Simulation summary

We ran AM05 on a Ge_Si center in rhombohedral Sb2 Si1 Zn1 in R3m, #160 (1 in 13) (remark: doubtful: it includes the strain energy of another functional's geometry) and found that its substitution energy is -0.27 eV.
We ran r2SCAN+D3(BJ) on rhombohedral B4 N3 P1 in R-3m, #166 (remark: doubtful) and found that its directionally averaged hole effective mass (harmonic mean) is 1.030 m0.